| compound | space group | method | V/N [Å³ per atom] |
|---|---|---|---|
| RbAlPBr | Cc | PBE+D3(BJ) | 31.0 |